Calculated properties

Crystal; Case; Method; Remark; Result
amorphous In-Zn-O with In:Zn = 1:5; "Zn atom (bonded to 4 O; 2.68 Å from the defect) at interstitial H (charge -1; as a hydroxyl; nearest metals Zn at 2.4 Å, Zn at 2.6 Å, Zn at 2.7 Å, Zn at 2.9 Å and Zn at 3.0 Å)"; HSE06 on r2SCAN geometries; "such values missed their lab check; a learned potential made the glass; it may ionize in a larger cell; metals trap two of the electrons, and in HSE06 such forms are almost never as stable as charge +1"; C_Q(⁶⁷Zn) 20.3 MHz
amorphous phase of In-Ga-Zn-O with 1:1:2 cation stoichiometry; "Zn atom (bonded to 4 O; 2.85 Å from the defect) at an O vacancy with one H 2.2 Å away (charge -1; as H on metal; the missing O was bonded to 2 Ga and 1 Zn; the metals nearest to the vacant site are Ga at 1.6 Å, Zn at 1.7 Å, Ga at 2.7 Å, Zn at 3.1 Å and Zn at 3.2 Å)"; HSE06 on r2SCAN geometries; "such values missed their lab check; a learned potential made the glass; metals trap two of the electrons, and in HSE06 such forms are almost never as stable as charge +1; includes a lasting rearrangement of the glass"; C_Q(⁶⁷Zn) -26.1 MHz
amorphous Ga-Zn oxide (Ga:Zn = 1:1); Zn atom (bonded to 4 O at 1.97 to 2.05 Å), defect-free, quenched sample 6; HSE06 on r2SCAN geometries; "such values missed their lab check; a learned potential made the glass"; C_Q(⁶⁷Zn) -15.0 MHz
amorphous In-Ga-Zn oxide (In:Ga:Zn = 5:1:6); "Zn atom (bonded to 6 O; 3.68 Å from the defect) at an O vacancy (charge 0; the missing O was bonded to 1 In, 1 Ga and 2 Zn; nearest metals Ga at 1.4 Å, Zn at 1.6 Å, Zn at 1.7 Å, In at 2.7 Å and Zn at 3.3 Å)"; HSE06 on r2SCAN geometries; "such values missed their lab check; a learned potential made the glass"; C_Q(⁶⁷Zn) -17.9 MHz
amorphous In-Zn-O with In:Zn = 1:3; "Zn atom (bonded to 4 O; 3.85 Å from the defect) at interstitial H (charge -1; as H on metal; nearest metals Zn at 1.6 Å, Zn at 1.7 Å, Zn at 2.8 Å, Zn at 3.1 Å and Zn at 3.2 Å)"; r²SCAN; "such values missed their lab check; a learned potential made the glass; usually not the lowest form at this charge; includes a lasting rearrangement of the glass; the sign means little, as η is near 1"; "C_Q(⁶⁷Zn) 14.6 MHz; asymmetry η_Q of the quadrupole coupling tensor 0.92"
amorphous Ga-Zn oxide (Ga:Zn = 5:1); Zn atom (bonded to 4 O at 1.92 to 2.20 Å), defect-free, quenched sample 4; HSE06 on r2SCAN geometries; "such values missed their lab check; a learned potential made the glass"; C_Q(⁶⁷Zn) 45.5 MHz
amorphous In-Ga-Zn oxide (In:Ga:Zn = 5:1:3); Zn atom (bonded to 5 O at 1.97 to 2.27 Å), defect-free, quenched sample 6; r²SCAN; "such values missed their lab check; a learned potential made the glass; the sign means little, as η is near 1"; "C_Q(⁶⁷Zn) 18.2 MHz; asymmetry η_Q of the quadrupole coupling tensor 0.94"
amorphous Ga-Zn oxide (Ga:Zn = 1:5); Zn atom (bonded to 4 O at 1.91 to 2.23 Å), defect-free, quenched sample 4; r²SCAN; "such values missed their lab check; a learned potential made the glass"; "C_Q(⁶⁷Zn) 29.2 MHz; asymmetry η_Q of the quadrupole coupling tensor 0.56"
amorphous phase of In-Ga-Zn-O with 1:3:6 cation stoichiometry; "Zn atom (with a share of the trapped electrons; neighbours O at 1.90, 1.99 and 2.07 Å; nearest metal Ga at 2.38 Å; 4.61 Å from the defect) at an O vacancy holding one H (charge -1; as H on metal; the missing O was bonded to 2 Ga and 1 Zn; nearest metals Ga at 1.7 Å, Zn at 1.9 Å, Ga at 2.5 Å, Zn at 3.2 Å and Ga at 3.3 Å)"; HSE06 on r2SCAN geometries; "such values missed their lab check; a learned potential made the glass; it may ionize in a larger cell; metals trap two of the electrons, and in HSE06 such forms are almost never as stable as charge +1"; "C_Q(⁶⁷Zn) -25.9 MHz; asymmetry η_Q of the quadrupole coupling tensor 0.38"
amorphous phase of In-Ga-Zn-O with 10:1:1 cation stoichiometry; "Zn atom (bonded to 4 O; 3.42 Å from the defect) at an O vacancy holding one H (charge -1; as H on metal; the missing O was bonded to 4 In; nearest metals In at 2.0 Å, In at 2.0 Å, In at 2.5 Å, In at 2.5 Å and Zn at 3.4 Å)"; HSE06 on r2SCAN geometries; "such values missed their lab check; a learned potential made the glass; it may ionize in a larger cell; metals trap two of the electrons, and in HSE06 such forms are almost never as stable as charge +1; the sign means little, as η is near 1"; C_Q(⁶⁷Zn) 14.6 MHz
amorphous phase of In-Ga-Zn-O with 2:1:2 cation stoichiometry; "Zn atom (bonded to 4 O; 3.94 Å from the defect) at an O vacancy with one H 2.2 Å away (charge -1; as H on metal; the missing O was bonded to 3 In and 1 Ga; the metals nearest to the vacant site are Ga at 1.6 Å, In at 2.2 Å, In at 2.5 Å, In at 2.5 Å and Ga at 3.4 Å)"; HSE06 on r2SCAN geometries; "such values missed their lab check; a learned potential made the glass; it may ionize in a larger cell; metals trap two of the electrons, and in HSE06 such forms are almost never as stable as charge +1"; C_Q(⁶⁷Zn) -24.7 MHz
amorphous In-Zn-O with In:Zn = 1:1; "Zn atom (bonded to 4 O; 3.44 Å from the defect) at an O vacancy holding one H (charge -1; as H on metal; the missing O was bonded to 3 In; nearest metals In at 2.1 Å, In at 2.2 Å, In at 2.3 Å, Zn at 3.1 Å and Zn at 3.2 Å)"; LAK on r2SCAN geometries; "such values missed their lab check; a learned potential made the glass; it may ionize in a larger cell; metals trap two of the electrons, and in HSE06 such forms are almost never as stable as charge +1"; C_Q(⁶⁷Zn) 36.1 MHz